Simulation summary

amorphous-phase InGaZnO₄, O atom (bonded to 1 In and 3 Zn; 3.25 Å from the defect) at an O vacancy (charge +2; the missing O was bonded to 1 In and 3 Zn; nearest metals Zn at 2.0 Å, In at 2.2 Å, Zn at 2.4 Å, Zn at 2.7 Å and Zn at 3.3 Å); HSE06 on r2SCAN geometries (remark: such values missed their lab check; a learned potential made the glass; includes a lasting rearrangement of the glass; the sign means little, as η is near 1); ¹⁷O quadrupolar coupling constant C_Q -2.44 MHz